First-principles data

rock-salt ZrC (Fm-3m), (001) surface, 11.8 Å film | DFT-PBEsol (remark: doubtful: it includes the strain energy of another functional's geometry) | surface energy 1.84 J m-2 [measured: ZrC (Fm-3m): mean surface energy 0.9 J/m²]
Zn₂Cd₂MgTe₅ (Imm2), (010)-oriented surface, 4.5 Å thick film | DFT-PBEsol | surface energy 0.26 J m-2